Computed values

C28H32ZnO9 [C2], same cell size and shape as C28H32CdO9 by DD-r2SCANH => calculated minimum direct band gap 5.375 eV
BiCu2TlCl6 [R-3] by r²SCAN (remark: doubtful) => electron band mass 0.58 mₑ
n = 3 Ruddlesden–Popper Ti3Sr4O10, +4.5% [110]/[001] shear strain by rigid-ion Morse (force field) => energy relative to the unstrained structure 5.943 meV atom⁻¹, τ_shear 3.346 GPa
Cd3SSe2 [P3m1] by r²SCAN => cell length a 4.283 angstrom, length of lattice vector c 20.96 angstrom, density 5.260 g/cc, avg. NN distance r_NN 2.601 angstrom, minimum distance from Se to its nearest neighbors 2.640 angstrom, longest Se–neighbour distance in the first coordination sphere 2.665 angstrom